1. B33 ZrNi [Cmcm], r2SCAN structure, axes a < c < b: r2SCAN with spin–orbit coupling (remark: the lattice has imaginary phonons at 295 K in one or more functionals) ρ₀λ product along a (constant mean free path approximation) 12.3 ×10⁻¹⁶ Ω m², ρ₀λ product along b (constant mean free path approximation) 17.6 ×10⁻¹⁶ Ω m², ρ₀λ product along c (constant mean free path approximation) 20.2 ×10⁻¹⁶ Ω m², ρλ product (constant mean free path, from the direction-averaged conductivity) 16.0 ×10⁻¹⁶ Ω m²
2. hydrogen atom replacing sulfur in a free-standing 1T-SnS2 monolayer: hybrid DFT (HSE06) (remark: a lower bound, as the guest's own compounds aren't counted; not checked against measurements) neutral-state formation energy, Sn-rich, relative to H2 gas for H 1.49 eV, neutral-state formation energy, S-rich, relative to H2 gas for H 2.17 eV
3. CH3O adsorbed on Si-terminated NbSi2(10-12): rev-vdW-DF2 Bader net charge Q_ads -0.79 e, work function change upon adsorption at one adsorbate per 1.53 nm² -0.45 eV, wavenumber of the stiffest harmonic adsorbate mode 3036 cm-1
4. gaseous GeH3, name: germyl radical: binary-encounter-Bethe (BEB) theory on Hartree-Fock orbitals with an ωB97M-V threshold σ_max (total electron-impact ionization) 5.07 Å²